## Pt3Ti2Hf3 (P6_3/mcm), neutral V_Hf, cell size N_atoms = 32
DFT-r2SCAN results
mean outward NN displacement Δr around the defect: 0.042 Å
maximum displacement of a host atom from its unrelaxed position: 0.104 Å

## Ag2Au2La (I4/mmm), (100) surface, 4.0 Å thick film
DFT-r2SCAN results
electronic density of states near the Fermi level (within about 0.2 eV): 0.808 states/eV per atom

## SnV3 (P4/mmm), neutral v_V (site 1 of 2), cell size N_atoms = 32
DFT-r2SCAN results
electronic density of states near the Fermi level (within about 0.4 eV): 0.902 states/eV per atom

## MgHN (Ama2), (110) surface, 5.3 Å thick film
rev-vdW-DF2 results
calculated lowest direct bandgap: 1.847 eV

## Zn2In2S5 (R3m), Cd substituting for Zn (site 1 of 2), 1 in 8
r2SCAN+D3(BJ) results
cell parameter a: 3.884 Å
cell parameter along the c axis: 45.49 Å
average bond length at the dopant site (4 nearest neighbors): 2.503 Å
relative change in volume per atom: 1.242 %

## Hg2CdZn2Se2Te3 (P1)
DFT-PBEsol results
enthalpy of formation: -0.32 eV atom⁻¹

## LaSe2 (P2_1/c), Bi_Se (next to 1 Se), site fraction 1/16
r2SCAN+D4 results
remark: doubtful
net μ_spin per cell: 0.110 μB
maximum site-projected spin moment: 0.025 μB

## HgLiRbF6 (P312)
DFT-PBEsol results
electronic density of states near the Fermi level (within about 0.2 eV): 1.114 states/eV per atom

## IrTa (Pmma)
r2SCAN+D3(BJ)-ATM results
electronic density of states near the Fermi level (within about 0.4 eV): 0.725 states/eV per atom

## CdPd2Ce2 (P4/mbm), (100) surface, 3.8 Å thick film
DFT-PBEsol results
workfunction: 2.78 eV

## VZnO3 (P-1)
vdW-DF-C09 results
calculated band gap: 0.23 eV

## Ni6Sc2B (Fm-3m)
DFT-PBEsol results
lowest optical phonon frequency at Γ (imaginary shown as negative): 117.8 1/cm

## Sb6S4Te5, neutral V_Sb (site 5 of 6) in a sheet, cell size N_atoms = 30
rev-vdW-DF2 results
remark: doubtful
workfunction: 5.29 eV

## Ti2AgAu3 (Imma)
DFT-PBEsol results
electronic density of states near the Fermi level (within about 0.4 eV): 0.494 states/eV per atom

## PdRuLa2 (Fm-3m), neutral Ru_La, cell size N_atoms = 32
DFT-HSE06 results
electronic density of states near the Fermi level (within about 0.4 eV): 0.497 states/eV per atom

## V3P (Pm-3n)
PBEsol+DMFT results
largest long-lived d-shell local moment in the paramagnetic state: 0.149 μB
maximum equal-time d-shell moment: 1.845 μB

## FeSi2 (P4/mmm), Sc_Fe, 25% Sc doping
EV93 results
electronic density of states near the Fermi level (within about 0.4 eV): 0.468 states/eV per atom
spin polarisation of the electronic states near the Fermi level: 29.30 %
net μ_spin per cell: 4.408 μB
maximum site-projected spin moment: 1.241 μB

## Sn5PbSe6 (C2/m), (010) surface, 19.0 Å thick film
DFT-r2SCAN results
workfunction: 4.32 eV

## GaIn4As2Sb3 (Imm2)
rVV10 results
remark: doubtful: it includes the strain energy of another functional's geometry
enthalpy of formation: -0.09 eV atom⁻¹

## PtTe (R-3m)
TASK results
electronic density of states near the Fermi level (within about 0.4 eV): 0.417 states/eV per atom

## ScSb5Se3Te6 (P1), neutral V_Te (site 1 of 6), cell size N_atoms = 30
GW (G0W0 from PBEsol) results
calculated largest gap near EF: 0.776 eV
calculated HOMO-LUMO gap: 0.776 eV

## SnZrHf2Se8 (P3m1), Bi_Sn, site fraction 1/4
rVV10 results
substitution energy E_sub: 0.86 eV

## Si6Ge5Sn (Pm), Al_Si (site 4 of 6), site fraction 1/24
DFT-r2SCAN results
cell parameter a: 6.906 Å
b lattice parameter: 3.981 Å
cell parameter along the c axis: 9.778 Å
average bond length at the dopant site (4 nearest neighbors): 2.447 Å
relative change in volume per atom: 0.549 %

## baryte-type MnCsO4, (001) surface, 7.9 Å thick film
SG4 results
valence band maximum below the vacuum level: 7.08 eV

## Sn2Pb3Se5 (Immm), (001) surface, 10.7 Å thick film
r2SCAN+rVV10 results
surface energy: 0.60 J m-2

## PbSr4Se5 (I4/m), (100) surface, 9.8 Å thick film
r2SCAN+rVV10 results
valence band maximum below the vacuum level: 4.44 eV

## Ba2Ti5O9 (P4/mmm)
MS0 results
electronic density of states near the Fermi level (within about 0.4 eV): 0.318 states/eV per atom

## Al2ZnY8 (C2/m), (010) surface, 7.6 Å thick film
DFT-PBEsol results
surface energy: 1.15 J m-2

## GaZnIr2 (Cmmm)
DFT-r2SCAN results
average volume per atom: 13.6 Å^3/atom

## GaIn5As6 (P3m1), neutral V_As (site 3 of 6), pure-element reservoirs, 36-atom supercell
DFT-PBEsol results
ΔEf: 2.27 eV

## ZrIrCoZn (F-43m)
MACE-MPA-0 (machine-learned potential) results
shear modulus (VRH average): 61.30 GPa
modulus of elasticity (Hill average): 165.5 GPa
elastic modulus C11: 223.1 GPa
elastic modulus C12: 164.1 GPa
elastic modulus C44: 99.55 GPa
Poisson's ratio (Voigt–Reuss–Hill average): 0.350

## Au2AgPd5 (Cmmm)
PET-MAD-S 1.6 (machine-learned potential) results
shear modulus (VRH average): 39.77 GPa
modulus of elasticity (Hill average): 109.3 GPa
maximum phonon frequency at Γ (simulation cell): 193.1 1/cm
ΔE_mix vs. Cmmm Pd5Ag3 and Cmmm Pd5Au3: -10.45 meV/atom
Poisson's ratio (Voigt–Reuss–Hill average): 0.375
longitudinal wave speed cL in a polycrystal: 3.834 km s⁻¹